Within r²SCAN, ZnSb2O4 (P42/mbc) is found to have a largest eigenvalue of κ_lat (r2SCAN, phonon BTE, T = 300 K) of 2.92 W/m·K.